Relaxed structures from a DFT study of these cases:
- O on C's site with added H near the interface of nitrided SiO2 on the polar faces of 4H-SiC
- O on C's site near the interface of nitrided SiO2 on the polar faces of 4H-SiC

They can include metastable forms and reference structures, such as a clean host or a free molecule. Learned potentials proposed many of the starting structures, and made any amorphous part.

A periodic cell (C82H3N13O63Si122), relaxed in HSE06:
283
Lattice="11.0972 0 0 -0.4268 11.089 0 -0.4669 -0.38 26.8402" pbc="T T T"
C 8.021 0.711 0.556
C 2.061 2.07 0.73
C 3.318 7.302 0.704
C 0.236 7.954 0.696
C 10.161 2.949 0.819
C 6.367 6.529 0.762
N 5.04 1.391 0.944
C 1.246 5.069 0.888
N 8.411 8.795 0.904
N 5.439 9.577 0.885
N 10.578 10.979 0.918
N 7.13 3.625 0.987
N 4.226 4.298 0.995
N 9.284 5.835 1.03
N 2.483 10.259 0.96
Si 9.764 1.143 1.325
Si 5.059 7.866 1.3
Si 2.024 8.561 1.347
Si 10.081 9.296 1.315
Si 7.14 10.016 1.266
Si 1.61 0.333 1.378
Si 6.716 1.919 1.361
Si 3.792 2.602 1.381
Si 0.797 3.341 1.446
Si 2.977 5.529 1.446
Si 8.081 7.087 1.417
Si 4.173 10.77 1.379
Si 8.81 4.149 1.452
Si 5.876 4.791 1.454
Si -0.126 6.26 1.491
C 9.723 1.144 3.228
C 6.75 1.875 3.245
C 5.027 7.784 3.21
C 2.026 8.51 3.242
C 10.165 9.248 3.226
C 7.171 10.038 3.186
C 1.614 0.388 3.264
C 3.745 2.606 3.272
C 0.78 3.343 3.312
C 8.868 4.102 3.315
C 5.89 4.841 3.316
C 2.913 5.579 3.313
C -0.084 6.3 3.341
C 8.013 7.068 3.291
C 4.18 10.747 3.26
Si 6.326 0.156 3.864
Si 3.321 0.884 3.898
Si 0.34 1.613 3.904
Si 8.447 2.365 3.896
Si 5.461 3.101 3.905
Si 2.486 3.844 3.928
Si 10.584 4.572 3.94
Si 7.59 5.341 3.933
Si 4.615 6.075 3.917
Si 1.626 6.805 3.931
Si 9.723 7.55 3.921
Si 6.732 8.31 3.866
Si 3.743 9.017 3.869
Si 0.76 9.75 3.891
Si 8.878 10.496 3.853
C 6.343 0.158 5.743
C 3.33 0.887 5.786
C 0.348 1.611 5.8
C 8.46 2.365 5.784
C 5.465 3.104 5.792
C 2.479 3.852 5.81
C 10.588 4.581 5.819
C 7.589 5.335 5.811
C 4.61 6.074 5.8
C 1.625 6.818 5.824
C 9.721 7.549 5.807
C 6.728 8.293 5.772
C 3.749 9.019 5.77
C 0.767 9.748 5.791
C 8.883 10.489 5.755
Si 1.636 0.371 6.428
Si 9.733 1.118 6.396
Si 6.753 1.874 6.398
Si 3.756 2.614 6.412
Si 0.772 3.342 6.425
Si 8.869 4.097 6.409
Si 5.881 4.834 6.422
Si 2.906 5.582 6.43
Si -0.092 6.32 6.424
Si 8.008 7.061 6.422
Si 5.024 7.795 6.414
Si 10.158 9.269 6.423
Si 7.175 10.012 6.389
Si 4.214 10.753 6.354
Si 2.053 8.547 6.454
C 4.278 10.771 8.194
C 1.658 0.351 8.325
C 9.734 1.108 8.274
C 6.76 1.889 8.282
C 3.752 2.618 8.291
C 0.767 3.339 8.311
C 8.858 4.104 8.279
C 5.866 4.832 8.31
C 2.898 5.584 8.313
C -0.1 6.327 8.301
C 8.002 7.053 8.315
C 5.013 7.786 8.304
C 10.158 9.268 8.321
C 7.184 10.003 8.279
C 2.06 8.567 8.372
Si 8.018 0.639 8.917
Si 5.052 1.399 8.887
Si 2.061 2.065 8.911
Si 10.114 2.844 8.866
Si 7.158 3.611 8.926
Si 4.158 4.341 8.949
Si 1.184 5.101 8.901
Si 9.29 5.817 8.934
Si 6.286 6.556 8.941
Si 8.444 8.778 8.935
Si 5.481 9.505 8.894
Si -0.072 -0.102 8.951
Si 3.301 7.31 8.976
Si 0.332 8.041 8.971
Si 2.662 10.307 8.978
C 10.07 2.832 10.715
C 7.96 0.64 10.812
C 4.996 1.404 10.776
C 2.035 1.988 10.782
C 7.128 3.605 10.818
C 1.155 5.087 10.765
C 9.244 5.79 10.836
C 6.246 6.548 10.837
C 8.392 8.773 10.827
C 5.429 9.475 10.789
C -0.188 -0.097 10.853
C 4.123 4.34 10.858
C 3.228 7.335 10.892
C 0.213 7.971 10.877
Si 0.721 3.304 11.156
Si 4.092 10.724 11.211
Si 9.654 1.151 11.435
Si 6.679 1.882 11.413
Si 8.844 4.058 11.435
Si 7.964 7.045 11.433
Si 7.101 10.002 11.428
O 1.842 10.069 11.393
Si 3.691 2.591 11.453
Si 5.848 4.823 11.473
Si 2.821 5.552 11.507
Si -0.162 6.238 11.501
Si 4.965 7.772 11.487
Si 10.071 9.266 11.487
Si 1.415 0.389 11.638
Si 1.833 8.414 11.614
C 0.696 3.308 12.881
C 4.041 10.691 13.207
C 9.677 1.169 13.337
C 6.636 1.881 13.277
C 7.966 7.054 13.299
C 7.063 10.006 13.308
C 3.654 2.603 13.356
C 8.865 4.037 13.353
C 5.876 4.826 13.387
C 2.794 5.487 13.442
C 4.935 7.722 13.409
C 10.07 9.303 13.397
C -0.166 6.23 13.457
C 1.902 8.419 13.452
C 1.506 0.429 13.564
Si 6.178 0.149 13.864
Si 0.295 1.848 13.94
Si 8.351 2.346 13.915
Si 2.177 3.72 13.884
Si -0.416 4.372 13.9
Si 7.634 5.325 13.92
Si 3.632 8.975 13.903
Si 8.75 10.548 13.934
Si 3.286 0.873 13.959
Si 5.383 3.12 13.973
Si 9.642 7.569 13.966
Si 6.664 8.266 13.956
Si 4.526 5.955 14.054
Si 1.526 6.688 14.132
Si 0.664 9.726 14.112
C 0.687 3.312 15.196
H 6.691 8.276 15.436
O 7.938 5.442 15.532
O 3.449 8.962 15.535
N 6.229 0.386 15.62
O 3.603 0.939 15.578
O 8.317 2.168 15.551
O 8.489 10.718 15.565
N 5.333 3.09 15.734
O 4.538 5.669 15.694
N 9.483 7.759 15.679
N 0.7 9.409 15.846
N 1.606 6.771 15.896
Si 7.842 0.725 16.154
Si 5.006 1.445 16.251
H 0.669 3.296 16.284
Si 2.109 8.427 16.288
Si 8.964 6.304 16.437
Si 4.994 4.481 16.727
O 10.331 5.431 16.722
Si 10.448 8.752 16.719
Si 0.581 6.242 17.206
O 7.818 0.829 17.733
O 6.104 5.157 17.711
O -0.005 7.664 17.747
O 3.908 3.915 17.832
O 8.19 6.759 17.75
O 2.57 8.42 17.814
O 9.741 9.678 17.837
O 4.855 1.488 17.867
Si 6.852 6.329 18.531
O 1.138 5.641 18.626
Si 3.971 2.561 18.732
O 5.932 7.649 18.715
O 0.256 0.648 18.814
O 2.483 1.977 18.93
Si 7.578 0.366 19.249
Si 9.986 10.474 19.217
O 5.998 10.315 19.327
Si 2.441 8.847 19.351
O 2.043 10.412 19.367
Si 1.697 0.734 19.55
O 8.97 -0.234 19.754
Si 5.505 8.818 19.753
O 7.427 5.796 19.936
Si 0.664 6.369 20.037
O 3.915 8.762 19.99
O 7.377 1.719 20.105
O 10.128 6.195 20.128
O 1.402 7.834 20.085
O 4.591 2.739 20.204
O -0.408 9.837 20.57
Si 8.793 5.491 20.749
O 8.909 3.862 20.832
O 1.406 0.88 21.148
O 6.183 8.449 21.163
Si 7.888 2.69 21.306
O 1.182 5.665 21.404
Si 5.11 2.598 21.725
Si 0.199 10.704 21.826
O 6.522 3.383 21.852
O 7.637 10.383 22.146
O 5.446 1.074 22.178
O 8.573 6.08 22.227
O 8.6 1.819 22.473
Si 6.62 9.194 22.509
O 3.98 3.121 22.737
O 10.526 0.094 22.772
O 1.256 9.946 22.796
Si 8.962 0.327 22.988
Si 1.297 5.78 23.006
O 5.363 9.826 23.29
O 7.353 8.131 23.431
O 1.84 4.368 23.539
Si 7.745 6.582 23.497
O 2.351 6.912 23.457
Si 5.304 0.245 23.56
O 6.414 5.685 23.69
O -0.084 6.124 23.758
O 3.742 0.212 23.883
Si 3.194 3.664 24.028
Si 2.042 10.367 24.156
O 8.612 0.014 24.553
O 4.597 7.316 24.673
O 6.153 0.889 24.801
O 4.207 4.682 24.769
Si 5.302 5.863 24.835
O 8.655 6.531 24.812
Si 3.003 7.526 24.791
O 2.562 9.054 24.914
O 1.529 0.143 25.137
O 2.669 2.54 25.066
Si 10.141 6.054 25.117
O -0.022 2.174 25.231
O 8.31 2.364 25.362
Si 7.623 0.874 25.52
O 10.004 4.476 25.491
Si 1.453 1.663 25.694
Si 9.765 2.917 25.843
O 2.568 6.726 26.142
O -0.278 7.147 26.145
O 6.115 5.88 26.222
H 0.816 4.695 26.639

A periodic cell (C82H3N13O63Si122), relaxed in HSE06:
283
Lattice="11.0972 0 0 -0.4268 11.089 0 -0.4669 -0.38 26.8402" pbc="T T T"
C 7.994 0.691 0.561
C 2.035 2.05 0.73
C 3.291 7.28 0.701
C 0.206 7.932 0.692
C 10.134 2.928 0.821
C 6.34 6.506 0.763
N 5.012 1.365 0.948
C 1.217 5.045 0.884
N 8.377 8.774 0.91
N 5.41 9.555 0.891
N 10.548 10.958 0.921
N 7.099 3.596 0.994
N 4.2 4.271 0.993
N 9.248 5.81 1.029
N 2.454 10.237 0.962
Si 9.735 1.122 1.33
Si 5.03 7.842 1.3
Si 1.994 8.538 1.345
Si 10.049 9.275 1.314
Si 7.108 9.996 1.274
Si 1.582 0.312 1.376
Si 6.687 1.891 1.371
Si 3.766 2.577 1.383
Si 0.769 3.318 1.446
Si 2.951 5.503 1.438
Si 8.049 7.064 1.422
Si 4.144 10.746 1.383
Si 8.778 4.123 1.454
Si 5.847 4.766 1.454
Si -0.16 6.236 1.481
C 9.689 1.121 3.233
C 4.997 7.76 3.211
C 1.994 8.482 3.24
C 10.128 9.227 3.224
C 7.134 10.018 3.2
C 1.583 0.366 3.264
C 6.716 1.845 3.259
C 3.718 2.578 3.275
C 0.749 3.318 3.311
C 8.834 4.074 3.318
C 5.86 4.816 3.318
C 2.888 5.549 3.302
C -0.121 6.273 3.329
C 7.981 7.045 3.294
C 4.146 10.721 3.266
Si 6.283 0.129 3.888
Si 3.29 0.857 3.902
Si 0.306 1.588 3.904
Si 8.413 2.339 3.908
Si 5.431 3.077 3.912
Si 2.458 3.815 3.923
Si 10.55 4.546 3.934
Si 7.56 5.317 3.936
Si 4.587 6.051 3.916
Si 1.592 6.766 3.906
Si 9.692 7.527 3.917
Si 6.702 8.287 3.873
Si 3.714 8.991 3.868
Si 0.724 9.727 3.881
Si 8.841 10.475 3.861
C 6.285 0.127 5.785
C 3.296 0.86 5.794
C 0.31 1.586 5.8
C 8.419 2.336 5.8
C 5.436 3.082 5.799
C 2.45 3.817 5.802
C 10.55 4.551 5.81
C 7.56 5.315 5.814
C 4.582 6.052 5.801
C 1.587 6.76 5.786
C 9.691 7.527 5.802
C 6.697 8.273 5.779
C 3.713 8.988 5.77
C 0.73 9.722 5.778
C 8.838 10.469 5.766
Si 1.595 0.35 6.414
Si 9.697 1.094 6.414
Si 6.712 1.849 6.425
Si 3.73 2.588 6.417
Si 0.74 3.32 6.418
Si 8.835 4.072 6.415
Si 5.854 4.814 6.429
Si 2.878 5.543 6.413
Si -0.128 6.286 6.408
Si 7.981 7.042 6.425
Si 4.997 7.774 6.422
Si 2.005 8.477 6.384
Si 10.119 9.251 6.419
Si 7.131 9.988 6.417
Si 4.153 10.717 6.395
C 1.623 0.329 8.323
C 9.706 1.09 8.294
C 6.708 1.852 8.313
C 3.733 2.593 8.292
C 0.738 3.32 8.294
C 8.827 4.081 8.285
C 5.849 4.816 8.315
C 2.878 5.537 8.289
C -0.136 6.293 8.283
C 7.983 7.045 8.315
C 4.992 7.773 8.314
C 1.998 8.452 8.263
C 10.123 9.262 8.313
C 7.126 9.989 8.311
C 4.154 10.716 8.289
Si 2.476 10.14 8.821
Si 7.993 0.623 8.947
Si 4.993 1.361 8.934
Si 2.041 2.074 8.916
Si 10.095 2.832 8.876
Si 7.13 3.588 8.941
Si 1.163 5.083 8.893
Si 9.264 5.8 8.933
Si 6.274 6.544 8.947
Si 3.294 7.244 8.942
Si 0.283 8.008 8.925
Si 8.414 8.775 8.948
Si -0.089 -0.112 8.977
Si 4.147 4.314 8.954
Si 5.42 9.491 8.969
O 2.716 9.745 10.489
C 10.075 2.85 10.721
C 7.993 0.643 10.837
C 4.96 1.37 10.82
C 2.024 2.153 10.762
C 7.128 3.603 10.832
C 1.154 5.134 10.753
C 9.268 5.817 10.832
C 6.277 6.561 10.839
C 0.287 8.046 10.831
C 8.416 8.805 10.838
C -0.037 -0.072 10.881
C 4.154 4.328 10.859
C 3.291 7.213 10.853
C 5.362 9.524 10.871
Si 0.708 3.372 11.162
Si 6.685 1.87 11.437
Si 8.855 4.076 11.441
Si 7.99 7.07 11.435
Si 1.999 8.403 11.43
Si 9.733 1.156 11.451
Si 3.69 2.614 11.469
Si 5.861 4.836 11.479
Si 2.844 5.516 11.493
Si -0.127 6.298 11.481
Si 4.983 7.767 11.49
Si 10.133 9.319 11.481
Si 7.091 10.018 11.459
Si 3.984 10.788 11.492
Si 1.678 0.53 11.689
C 0.705 3.366 12.889
C 9.706 1.204 13.342
C 6.659 1.902 13.305
C 7.989 7.084 13.297
C 1.966 8.553 13.306
C 7.094 10.031 13.343
C 3.664 2.632 13.383
C 8.885 4.079 13.358
C 5.892 4.851 13.392
C 2.812 5.525 13.424
C -0.142 6.295 13.426
C 4.957 7.737 13.409
C 10.104 9.343 13.385
C 4.101 10.729 13.376
C 1.522 0.504 13.647
Si 6.234 0.178 13.942
Si 8.383 2.382 13.92
Si 2.184 3.768 13.899
Si -0.394 4.432 13.902
Si 7.648 5.358 13.921
Si 3.678 9.002 13.92
Si 8.789 10.585 13.942
Si 3.301 0.915 14.047
Si 0.313 1.901 13.954
Si 5.402 3.147 13.99
Si 9.665 7.617 13.952
Si 6.687 8.286 13.965
Si 4.54 5.98 14.053
Si 1.554 6.763 14.059
Si 0.699 9.797 14.075
C 0.699 3.389 15.206
H 6.697 8.274 15.445
O 7.939 5.488 15.533
O 3.464 8.933 15.535
O 8.371 2.214 15.559
O 8.544 10.762 15.578
N 6.294 0.434 15.686
O 3.645 1.004 15.662
O 4.537 5.691 15.693
N 9.495 7.805 15.665
N 5.375 3.13 15.751
N 1.614 6.813 15.84
N 0.734 9.43 15.806
Si 7.914 0.776 16.184
Si 5.066 1.495 16.3
H 0.684 3.382 16.294
Si 2.117 8.444 16.285
Si 8.97 6.354 16.426
Si 5.008 4.516 16.732
O 10.335 5.476 16.7
Si -0.622 8.796 16.69
Si 0.595 6.275 17.163
O 6.12 5.197 17.706
O 8.208 6.807 17.747
O 0.029 7.704 17.712
O 7.91 0.885 17.764
O 3.926 3.949 17.844
O 2.587 8.434 17.809
O 9.79 9.722 17.823
O 4.929 1.548 17.917
Si 6.872 6.365 18.523
O 1.147 5.672 18.589
O 5.948 7.682 18.705
O 0.274 0.688 18.838
Si 4.004 2.604 18.758
O 2.525 1.995 18.955
Si 10.014 10.497 19.216
Si 7.617 0.389 19.261
Si 2.458 8.866 19.343
O 6.024 10.347 19.31
O 2.054 10.429 19.357
Si 1.723 0.756 19.564
Si 5.524 8.853 19.74
O 8.995 -0.246 19.77
O 7.444 5.815 19.922
Si 0.679 6.384 20.013
O 3.934 8.796 19.98
O 7.409 1.727 20.136
O 10.142 6.211 20.116
O 1.423 7.845 20.075
O 4.614 2.802 20.232
O -0.378 9.844 20.562
Si 8.805 5.511 20.742
O 8.923 3.883 20.845
O 6.204 8.475 21.147
O 1.433 0.883 21.166
Si 7.916 2.705 21.332
O 1.19 5.675 21.385
Si 5.13 2.613 21.746
Si 0.215 10.703 21.827
O 6.548 3.384 21.892
O 5.447 1.077 22.174
O 8.568 6.107 22.216
O 7.628 10.412 22.161
O 8.64 1.837 22.495
Si 6.621 9.209 22.504
O 10.536 0.08 22.774
O 3.998 3.115 22.765
O 1.263 9.935 22.796
Si 8.977 0.336 23.002
Si 1.294 5.777 22.99
O 5.347 9.822 23.276
O 7.35 8.146 23.429
O 1.843 4.365 23.515
Si 7.735 6.594 23.487
O 2.34 6.913 23.456
Si 5.296 0.242 23.552
O 6.4 5.701 23.684
O -0.089 6.104 23.748
O 3.736 0.213 23.885
Si 3.187 3.663 24.035
Si 2.04 10.363 24.158
O 8.623 0.018 24.567
O 4.583 7.317 24.688
O 6.147 0.872 24.798
O 4.192 4.687 24.78
Si 5.292 5.865 24.836
O 8.645 6.526 24.8
Si 2.988 7.522 24.794
O 2.556 9.053 24.923
O 1.52 0.14 25.131
O 2.644 2.547 25.073
Si 10.129 6.041 25.104
O -0.046 2.163 25.234
O 8.281 2.36 25.371
Si 7.61 0.861 25.525
O 9.982 4.465 25.488
Si 1.433 1.656 25.693
Si 9.741 2.907 25.845
O 2.542 6.715 26.137
O -0.297 7.131 26.139
O 6.106 5.868 26.223
H 0.787 4.667 26.635

A periodic cell (C82H4N13O63Si122, charge +1), relaxed in r2SCAN:
284
Lattice="11.0972 0 0 -0.4268 11.089 0 -0.4669 -0.38 26.8402" pbc="T T T"
C 7.993 0.691 0.548
C 2.033 2.047 0.716
C 3.292 7.276 0.691
C 0.214 7.936 0.684
C 10.136 2.928 0.799
C 6.348 6.502 0.752
N 5.013 1.365 0.927
C 1.222 5.044 0.866
N 8.382 8.774 0.889
N 5.414 9.555 0.867
N 2.457 10.238 0.944
N 10.55 10.959 0.902
N 7.102 3.595 0.975
N 4.201 4.27 0.974
N 9.255 5.81 1.009
Si 7.112 9.997 1.249
Si 9.736 1.125 1.307
Si 5.035 7.84 1.27
Si 2 8.538 1.326
Si 10.053 9.277 1.292
Si 1.584 0.313 1.357
Si 6.689 1.89 1.35
Si 3.764 2.575 1.358
Si 0.77 3.318 1.426
Si 8.783 4.122 1.43
Si 5.849 4.764 1.433
Si 2.952 5.501 1.419
Si 8.056 7.063 1.4
Si 4.147 10.746 1.356
Si -0.153 6.236 1.461
C 9.694 1.122 3.22
C 6.719 1.845 3.246
C 5.003 7.758 3.193
C 1.999 8.483 3.229
C 10.134 9.227 3.212
C 7.139 10.016 3.185
C 4.151 10.72 3.249
C 1.587 0.365 3.253
C 3.721 2.577 3.261
C 0.752 3.318 3.298
C 8.838 4.074 3.302
C 5.863 4.814 3.304
C 2.891 5.548 3.291
C -0.114 6.273 3.316
C 7.988 7.044 3.28
Si 3.72 8.99 3.85
Si 8.846 10.475 3.843
Si 6.288 0.128 3.87
Si 3.295 0.856 3.886
Si 0.311 1.588 3.889
Si 8.416 2.34 3.89
Si 5.434 3.076 3.897
Si 2.461 3.814 3.908
Si 10.553 4.547 3.919
Si 7.564 5.316 3.919
Si 4.591 6.049 3.897
Si 1.597 6.767 3.894
Si 9.698 7.527 3.901
Si 6.708 8.285 3.852
Si 0.73 9.726 3.868
C 6.291 0.126 5.777
C 3.302 0.858 5.79
C 0.316 1.587 5.796
C 8.424 2.337 5.792
C 5.439 3.08 5.793
C 2.454 3.816 5.797
C 10.554 4.554 5.803
C 7.565 5.314 5.805
C 4.587 6.049 5.791
C 1.593 6.765 5.785
C 9.697 7.528 5.795
C 6.704 8.271 5.768
C 3.721 8.987 5.763
C 0.738 9.722 5.776
C 8.847 10.47 5.758
Si 1.602 0.35 6.405
Si 9.702 1.096 6.402
Si 6.716 1.848 6.412
Si 3.732 2.587 6.409
Si 0.742 3.323 6.408
Si 8.839 4.073 6.405
Si 5.859 4.812 6.416
Si 2.883 5.543 6.403
Si -0.123 6.288 6.4
Si 7.987 7.04 6.412
Si 5.005 7.769 6.405
Si 2.015 8.482 6.382
Si 10.126 9.251 6.408
Si 7.141 9.986 6.399
Si 4.161 10.713 6.383
C 1.63 0.331 8.335
C 9.71 1.094 8.293
C 6.711 1.85 8.31
C 3.732 2.589 8.298
C 0.739 3.324 8.294
C 8.829 4.083 8.284
C 5.852 4.813 8.311
C 2.883 5.538 8.289
C -0.129 6.298 8.284
C 7.99 7.043 8.312
C 5.003 7.765 8.307
C 2.014 8.463 8.281
C 10.133 9.264 8.315
C 7.143 9.987 8.302
C 4.167 10.708 8.291
Si 2.491 10.15 8.836
Si 7.997 0.622 8.937
Si 4.997 1.356 8.922
Si 2.033 2.079 8.913
Si 10.095 2.837 8.875
Si 7.132 3.586 8.935
Si 4.152 4.312 8.947
Si 1.166 5.087 8.89
Si 9.27 5.801 8.93
Si 6.284 6.537 8.941
Si 3.306 7.242 8.936
Si 0.293 8.013 8.924
Si 8.426 8.77 8.942
Si 5.446 9.477 8.938
Si -0.088 -0.107 8.963
O 2.749 9.798 10.546
C 10.069 2.858 10.729
C 7.986 0.637 10.839
C 4.944 1.338 10.822
C 1.999 2.171 10.772
C 7.122 3.594 10.834
C 1.156 5.144 10.759
C 9.272 5.818 10.837
C 6.287 6.545 10.841
C 0.305 8.059 10.837
C 8.438 8.795 10.841
C -0.065 -0.066 10.889
C 4.152 4.317 10.862
C 3.306 7.215 10.855
C 5.432 9.478 10.851
Si 0.691 3.406 11.183
Si 6.682 1.87 11.447
Si 7.995 7.063 11.446
Si 2.018 8.396 11.441
Si 9.692 1.176 11.465
Si 3.683 2.612 11.479
Si 8.847 4.081 11.452
Si 5.861 4.826 11.488
Si 2.848 5.515 11.5
Si -0.126 6.307 11.49
Si 5.001 7.739 11.499
Si 10.137 9.308 11.499
Si 7.134 10.003 11.468
Si 4.169 10.711 11.459
Si 1.449 0.678 11.742
H 2.791 0.101 11.78
C 0.69 3.364 12.915
C 6.648 1.9 13.313
C 7.984 7.082 13.31
C 1.963 8.565 13.311
C 4.093 10.722 13.343
C 9.687 1.21 13.361
C 3.653 2.63 13.391
C 8.873 4.081 13.374
C 5.884 4.848 13.402
C 2.808 5.529 13.433
C -0.145 6.302 13.438
C 4.957 7.735 13.418
C 10.097 9.344 13.399
C 7.093 10.027 13.353
C 1.485 0.519 13.675
Si 8.364 2.389 13.944
Si 2.176 3.775 13.92
Si -0.409 4.446 13.927
Si 7.637 5.359 13.942
Si 3.675 8.997 13.927
Si 6.234 0.177 13.954
Si 0.279 1.924 14.018
Si 5.395 3.146 14.007
Si 9.656 7.618 13.974
Si 6.685 8.282 13.986
Si 8.782 10.584 13.965
Si 3.291 0.92 14.055
Si 4.536 5.978 14.072
Si 1.55 6.766 14.077
Si 0.684 9.795 14.101
C 0.686 3.405 15.245
H 6.689 8.274 15.466
O 3.463 8.955 15.541
O 8.352 2.212 15.582
O 7.928 5.488 15.553
O 8.542 10.762 15.598
N 6.282 0.419 15.695
O 3.638 0.978 15.663
O 4.533 5.693 15.708
N 9.485 7.811 15.681
N 5.363 3.12 15.763
N 0.731 9.439 15.827
N 1.619 6.824 15.851
Si 7.903 0.768 16.214
Si 5.055 1.484 16.32
H 0.672 3.404 16.334
Si 2.125 8.455 16.313
Si 8.962 6.358 16.45
O 10.335 5.483 16.704
Si -0.634 8.802 16.715
Si 5.003 4.513 16.753
Si 0.598 6.278 17.18
O 6.123 5.19 17.716
O 0.032 7.711 17.726
O 7.888 0.875 17.789
O 3.911 3.945 17.848
O 8.205 6.814 17.77
O 2.604 8.431 17.829
O 9.755 9.72 17.836
O 4.914 1.538 17.932
Si 6.863 6.364 18.545
O 1.156 5.669 18.595
O 5.933 7.68 18.711
O 0.277 0.673 18.84
Si 3.997 2.606 18.779
O 2.517 1.999 18.979
Si 10.007 10.493 19.234
Si 7.608 0.392 19.301
O 6.019 10.345 19.345
Si 2.463 8.864 19.372
O 2.065 10.43 19.364
Si 1.72 0.751 19.582
O 8.997 -0.227 19.8
Si 5.524 8.843 19.768
O 7.436 5.809 19.94
Si 0.681 6.376 20.028
O 3.934 8.788 20.019
O 10.141 6.213 20.11
O 1.422 7.84 20.089
O 7.401 1.745 20.152
O 4.631 2.824 20.236
O -0.379 9.817 20.562
Si 8.806 5.521 20.758
O 8.929 3.894 20.874
O 1.422 0.864 21.183
O 6.223 8.443 21.161
Si 7.92 2.713 21.358
O 1.198 5.65 21.385
Si 5.134 2.618 21.758
Si 0.212 10.672 21.837
O 6.552 3.388 21.927
O 5.442 1.071 22.159
O 8.576 6.147 22.219
O 7.595 10.422 22.163
O 8.657 1.833 22.505
Si 6.607 9.203 22.519
O 10.528 0.038 22.783
O 3.986 3.112 22.765
O 1.266 9.897 22.796
Si 8.972 0.323 23.005
Si 1.3 5.776 22.992
O 5.311 9.808 23.264
O 2.358 6.912 23.439
Si 5.279 0.237 23.538
O 1.832 4.366 23.547
Si 7.731 6.609 23.496
O 7.341 8.163 23.468
O 6.397 5.704 23.663
O -0.093 6.124 23.727
O 3.717 0.224 23.87
Si 3.184 3.658 24.044
Si 2.039 10.349 24.155
O 8.621 0.005 24.573
O 4.595 7.313 24.711
O 6.137 0.868 24.784
O 4.199 4.678 24.787
Si 5.301 5.854 24.829
O 8.639 6.52 24.811
Si 2.996 7.516 24.788
O 2.576 9.051 24.93
O 1.508 0.119 25.127
O 2.649 2.531 25.076
Si 10.132 6.042 25.087
O -0.053 2.145 25.209
O 8.27 2.363 25.353
Si 7.601 0.861 25.51
O 9.993 4.46 25.462
Si 1.426 1.642 25.677
Si 9.738 2.903 25.817
O 2.522 6.693 26.117
O -0.283 7.134 26.117
O 6.143 5.844 26.206
H 0.796 4.666 26.615
